DFT results

Within phonons at Γ and the response to a field (r²SCAN+rVV10), RaTe3 (P-421m) (temperature: 600, bands: hse06, carriers: holes, doping: 19) is found to have a static dielectric constant used in AMSET of 18.0 and a polar phonon effective energy ħω_eff of 12 meV. SnAs2 (Pbam) (temperature: 900, bands: hse06, carriers: holes, doping: 19) was studied in phonons at Γ and the response to a field (r²SCAN+rVV10), where its static dielectric constant used in AMSET equals 15.9 and its polar phonon effective energy ħω_eff equals 20 meV. Cu7 Li2 Nb1 Te12 V2 (Cmm2) (temperature: 600, bands: hse06, carriers: holes, doping: 19) was studied in phonons at Γ and the response to a field (r²SCAN), where its static dielectric constant used in AMSET equals 11.4 and its polar phonon effective energy ħω_eff equals 10 meV. Within phonons at Γ and the response to a field (r²SCAN), In4 Ru2 Sn1 Zn1 (P42/m) (temperature: 600, bands: hse06, carriers: holes, doping: 19) is found to have a static dielectric constant used in AMSET of 36.5 and a polar phonon effective energy ħω_eff of 23 meV. Within phonons at Γ and the response to a field (r²SCAN), Na1 Sb1 Sn1 Zn1 (P212121) (temperature: 600, bands: hse06, carriers: holes, doping: 19) is found to have a static dielectric constant used in AMSET of 22.6 and a polar phonon effective energy ħω_eff of 13 meV. Bi1 La1 Pd1 (F-43m) (temperature: 300, bands: hse06, carriers: holes, doping: 19) was studied in phonons at Γ and the response to a field (r²SCAN), where its static dielectric constant used in AMSET equals 21.8 and its polar phonon effective energy ħω_eff equals 17 meV. Hg1 P2 (Pna21) (temperature: 600, bands: hse06, carriers: holes, doping: 19) was studied in phonons at Γ and the response to a field (r²SCAN), where its static dielectric constant used in AMSET equals 15.4 and its polar phonon effective energy ħω_eff equals 14 meV. Within phonons at Γ and the response to a field (r²SCAN), delafossite CuInO2 (R-3m) is found to have a static dielectric constant used in AMSET of 8.2 and a polar phonon effective energy ħω_eff of 60 meV.